Crystal; Symmetry; System; Functional; Remark; Single-band carrier concentration at 295 K from the absolute value of the mean RH [×10²² cm⁻³]; μH/λ at 295 K (mean free path λ in nm) [cm2/V·s]
Y3Ge4; Cmcm; r2SCAN structure, axes a < b < c; HSE06 + Boltzmann transport with a constant mean free path; the same calculation in r2SCAN missed its lab check; 0.913; 2.35
Pd2Zn; No. 62; crystal structure from r2SCAN, cell edges b, a, c in order of increasing length; r2SCAN + SOC + Boltzmann transport with a constant mean free path; the same calculation in r2SCAN missed its lab check; 3.34; 1.08
alpha-ZrSi; No. 62; r2SCAN-relaxed structure, b < c < a; HSE06 + Boltzmann transport with a constant mean free path; the same calculation in r2SCAN missed its lab check; 0.583; 3.26
LuPtSn; No. 189; DFT-r2SCAN optimised crystal structure; PBEsol + Boltzmann transport with a constant mean free path; "the same calculation in r2SCAN missed its lab check; so anisotropic that a polycrystal's value can lie far from the mean"; 0.588; 4.16